We ran PBEsol on Ta3NbSi4C8 (I-4m2, no. 119) and found that its lattice parameter a is 6.406 angstrom and its unit-cell edge length c is 9.548 angstrom.
We ran PBE on Mg_Zn in rock-salt ZnO (substituted fraction x = 1/16) and found that its lattice parameter a is 4.333 angstrom, its ⟨d⟩ from the doped site to its 6 NNs is 2.141 angstrom and its relative change in volume per atom is -0.369 %.
When Bi substituting for Mo in TiMoS4 (P-6m2) (1 in 4) is calculated with rev-vdW-DF2, the lattice parameter a is 3.355 angstrom, the unit-cell edge length c is 11.94 angstrom, the ⟨d⟩ from the doped site to its 6 NNs is 2.664 angstrom and the relative change in volume per atom is 5.847 %.
We ran rev-vdW-DF2 on Br_Te (next to 6 Ge) in Sc2Ge2Te5 (P-3m1, no. 164) (substituted fraction x = 1/20) and found that its lattice parameter a is 4.168 angstrom, its unit-cell edge length c is 17.10 angstrom, its ⟨d⟩ from the doped site to its 6 NNs is 3.032 angstrom and its relative change in volume per atom is 0.138 %.
We ran r2SCAN on ZrNb3B8 (P6/mmm, no. 191) and found that its lattice parameter a is 6.235 angstrom and its unit-cell edge length c is 3.377 angstrom.
We ran PBE on Se_P in InP (Imm2, no. 44) (-1.2% biaxial strain in the (110) plane, 1/16 doping) and found that its lattice parameter a is 4.155 angstrom, its b is 4.325 angstrom, its unit-cell edge length c is 5.876 angstrom, its ⟨d⟩ from the doped site to its 4 NNs is 2.743 angstrom and its relative change in volume per atom is 1.682 %.
We ran r2SCAN on Mo_W in TiWAl6 (P4/mmm, no. 123) (substituted fraction x = 1/4) and found that its lattice parameter a is 3.797 angstrom, its unit-cell edge length c is 8.399 angstrom, its ⟨d⟩ from the doped site to its 12 NNs is 2.787 angstrom and its relative change in volume per atom is 0.013 %.
We ran PBE on BiAgSeTe (R3m, no. 160) and found that its lattice parameter a is 4.318 angstrom and its unit-cell edge length c is 20.45 angstrom.